First-principles data

Mn2CoAl2B2 [Cmmm] was studied in r²SCAN, where its magnetic moment equals 0.0 μ_B/atom.

Mn3Co3Ga2 [P-4m2] was studied in r²SCAN, where its magnetic moment equals 0.8 μ_B/atom.

Within r2SCAN+rVV10, double perovskite strontium yttrium tantalate is found to have a magnetic moment of 0.0 μ_B/atom.

Within r²SCAN, spinel mercury chromite (remark: the magnetic order is undecided) is found to have a magnetic moment of 0.9 μ_B/atom.

Within r²SCAN, SrZnAsF [P4/nmm] is found to have a magnetic moment of 0.0 μ_B/atom.

Within r²SCAN, Nd4Cd3 [R-3] (remark: 4f moments left out) is found to have a magnetic moment of 0.3 μ_B/atom.

Within r²SCAN, NaBa2O [Cmme] is found to have a magnetic moment of 0.0 μ_B/atom.

Sb2O2Se [I4/mmm] was studied in r²SCAN, where its magnetic moment equals 0.0 μ_B/atom.